Computed values

According to transition-state theory on rev-vdW-DF2//r2SCAN+rVV10, tetrakis(dimethylamido)molybdenum adsorbed on a full inhibitor layer of (dimethylamino)trimethylsilane (bound by SiMe3(NMe2) + H* → SiC3H9* + C2H7N; 2.8 per nm²) on OH-terminated amorphous SiO2 (4.1 OH nm⁻²) (1.45 nm² periodic slab, gas held at 10 Pa) (remark: not checked against measurements; one patch of a glass that a learned potential made; the slab has a lower form; with estimated vibrations) has a log10 of the equilibrium fractional coverage by the intact molecule, ignoring reactions (250 °C) of -11.5.